formula	space group	system	functional	remark	result
Mg2CuGaS4	I-42m	-	GW (G0W0 from r2SCAN)	-	calculated maximum gap around the Fermi energy 2.701 eV; calculated gap between the highest occupied and lowest unoccupied levels 2.701 eV
WNiAl2	Fm-3m, no. 225	manganese atom occupying a nickel lattice site (MnNi), 25% Mn doping	WC	-	electronic density of states near the Fermi level (within about 0.4 eV) 0.774 states/eV per atom; spin polarisation near the Fermi level -5.73 %; largest atomic spin magnetic moment 3.075 μ_B
AgCuTl2Cl6	I4/mmm, no. 139	germanium atom occupying a thallium lattice site (GeTl), site fraction 1/8	rMS-RPBEl	doubtful: it includes the strain energy of another functional's geometry	substitution energy 1.09 eV
ordered In0.5Ga0.5Se0.5Te0.5	P6_3mc, no. 186	-	PET-MAD-S 1.6+D3(BJ) (machine-learned potential)	without LO-TO splitting	top zone-centre optical mode 257 cm^-1